First-principles data

tetragonal Ti₂MoAu (P4/mmm) / PBEsol / lowest optical phonon at the zone centre (negative if imaginary) 120.2 cm⁻¹ / resistivity from phonons at 300 K (in the basal plane) 26.99 μΩ cm / resistivity from phonons at 300 K (along c) 25.71 μΩ cm / electron-phonon coupling constant λ 0.506 / electrons' mean free path at 300 K 4.339 nm
orthorhombic Pb₃SnS₂Se₂ (Cmmm) / PBEsol / volume 26.6 Å³ per atom
BaLaZn2Ge2 (P-3m1) / PBEsol / volume 24.4 Å³ per atom
D022 VNi₃, +1.5% (001) biaxial strain, out-of-plane dimension fixed / PET-OMAD-S (machine-learned potential) (remark: without LO-TO splitting) / top optical phonon 253 cm⁻¹
rhombohedral hafnium indium carbide (R-3m) / r2SCAN / density of states within about 0.2 eV of the Fermi level 0.223 states/eV per atom / mean Fermi velocity 6.791 10⁵ m/s / Drude plasma energy (mean over directions) 4.280 eV / Drude plasma energy (in the basal plane) 5.002 eV / Drude plasma energy (along c) 2.215 eV / resistivity times mean free path, ρλ (mean over directions) 20.07 10⁻¹⁶ Ω m²
cubic IrRhCdIn (F-43m) / HSE06 / volume 16.4 Å³ per atom
CdZnTe2 (Pmm2) / MACE-MPA-0 (machine-learned potential) / lowest optical phonon at the zone centre (negative if imaginary) 26.73 cm⁻¹
rhombohedral In₇P₂AsSb₄ (R3m) / PET-OMAD-S (machine-learned potential) / lowest optical phonon at the zone centre (negative if imaginary) 20.44 cm⁻¹ / mean lattice thermal conductivity at 300 K 6.101 W/(m K) / lattice thermal conductivity across the c axis at 300 K 6.512 W/(m K) / lattice thermal conductivity along the c axis at 300 K 5.279 W/(m K) / mean lattice thermal conductivity at 300 K with a single isotope of each element 6.119 W/(m K)
Cs2MoOBr5 (I4mm), -3% biaxial strain in the (001) plane / r2SCAN / calculated band gap 1.24 eV
cubic Mg₂YAg (F-43m) / PBEsol / energy of formation -0.20 eV per atom
orthorhombic Sc₄AsP₂Te (Cmmm) / HISS / calculated band gap 0.00 eV
orthorhombic CuIrNi₂Al₄ (Pmm2) / AM05 (remark: doubtful: the k-mesh, or the interpolation on it, may be too coarse) / density of states within about 0.2 eV of the Fermi level 0.287 states/eV per atom